At the r2SCAN meta-GGA level, the ZrCuSiP (112) surface (P4/nmm, no. 129) shows an adsorption energy of whole NH3 in r2SCAN of -1.24 eV.
According to r2SCAN meta-GGA, the ThFe$_{2}$Si$_{2}$ (001) surface (I4/mmm, no. 139) has an adsorption energy of whole NH3 in r2SCAN of -0.84 eV.